Computed values

GaCl3 adsorbed on a full inhibitor layer of (dimethylamino)trimethylsilane (bound by SiMe3(NMe2) + H* → SiC3H9* + C2H7N; 2.5 per nm²) on amorphous HfO$_{2}$ with 6.7 OH/nm² (A = 1.19 nm², P = 10 Pa) was studied in transition-state theory on HSE06-D3(BJ)//r2SCAN+rVV10 (remark: not checked against measurements; one patch of a glass that a learned potential made; with estimated vibrations), where its log10 θ$_{mol}$,eq (fractional, non-reactive) at 250 °C equals 0.0.